(010)-oriented CoNiGeSi surface (Pmn21), 15.9 Å film by DFT-PBE => surface energy σ 2.06 J/m2
(11-20)-oriented Zr4AlPb surface (P-6m2), 5.0 Å film by SevenNet-0 (machine-learned potential) => surface energy σ 1.10 J/m2
(11-20)-oriented wurtzite GaP surface (P63mc), 7.8 Å film by MACE-MPA-0+D3(BJ) (machine-learned potential) => surface energy σ 0.92 J/m2; vs observed: GaP (zinc-blende, F-43m): surface energy 1.9 J/m² ((110) face)
LaYO3 (P3m1), (11-20) surface, 7.6 Å film by DFT-PBE (remark: doubtful: it includes the strain energy of another functional's geometry) => surface energy σ 1.01 J/m2
RuNiGe2 (P21), (100) surface, 9.5 Å film by DFT-PBE => surface energy σ 1.40 J/m2
FePd (R-3m), (11-20) surface, 6.7 Å film by DFT-PBE (remark: doubtful: it includes the strain energy of another functional's geometry) => surface energy σ 1.82 J/m2
In2GaAlAs4 (Cm), (010) surface, 4.2 Å film by PET-OMAD-S (machine-learned potential) => surface energy σ 0.53 J/m2
(110)-oriented CoTi surface (Pm-3m), 16.6 Å film by DFT-PBE (remark: doubtful: it includes the strain energy of another functional's geometry) => surface energy σ 1.57 J/m2
ScInO3 (R-3), (0001) surface, 19.4 Å film by DFT (LDA) (remark: doubtful: it includes the strain energy of another functional's geometry) => surface energy σ 1.32 J/m2
(100)-oriented LaIrSi3 surface (I4mm), 6.4 Å film by PET-MAD-S 1.6 (machine-learned potential) => surface energy σ 1.30 J/m2
delta′-Ti2N (I41/amd), (110) surface, 10.2 Å film by DFT (r2SCAN) => surface energy σ 2.95 J/m2
(110)-oriented beta-GaN surface, 6.4 Å film by DFT (LDA) (remark: doubtful: it includes the strain energy of another functional's geometry) => surface energy σ 2.04 J/m2
(0001)-oriented t-Te surface, 4.0 Å film by MACE-MPA-0 (machine-learned potential) (remark: doubtful) => surface energy σ 0.32 J/m2
(0001)-oriented SnO2 surface (P3121), 8.3 Å film by DFT-PBEsol => surface energy σ 0.50 J/m2
IrPtSi2 (Pmn21), (100) surface, 3.5 Å film by DFT-PBEsol => surface energy σ 1.70 J/m2
(11-20)-oriented CdSnSb2 surface (P3m1), 9.2 Å film by optB88-vdW => surface energy σ 0.38 J/m2
(11-20)-oriented Al2BAs3 surface (P3m1), 3.8 Å film by PW91 (remark: doubtful: it includes the strain energy of another functional's geometry) => surface energy σ 0.47 J/m2
(010)-oriented B27 TiSi surface, 5.4 Å film by DFT-PBE (remark: doubtful: it includes the strain energy of another functional's geometry) => surface energy σ 1.92 J/m2
(010)-oriented orthorhombic PtSi surface, 9.1 Å film by PW91 (remark: doubtful: it includes the strain energy of another functional's geometry) => surface energy σ 1.48 J/m2
(010)-oriented Ga3AlPAs3 surface (Cm), 6.0 Å film by PET-OMat-S (machine-learned potential) => surface energy σ 0.67 J/m2
(111)-oriented Au3Cu surface (Pm-3m), 11.5 Å film by DFT (r2SCAN) => surface energy σ 0.99 J/m2
(010)-oriented Ga-I surface, 11.6 Å film by PET-OMAD-S (machine-learned potential) => surface energy σ 0.85 J/m2; vs observed: Ga (Cmce): mean surface energy 0.77 J/m² (293 K)
(110)-oriented TiNbCu4 surface (Amm2), 7.7 Å film by PET-OMAD-S (machine-learned potential) => surface energy σ 2.06 J/m2
(100)-oriented Ga2PAs surface (Pmn21), 3.9 Å film by revPBE+D3 (remark: doubtful: it includes the strain energy of another functional's geometry) => surface energy σ 0.79 J/m2